At the r2SCAN level, MgPdSn3 in #12 shows a shortest Mg–Pd bond length of 2.67 Å and a shortest Pd–Sn bond length of 2.70 Å.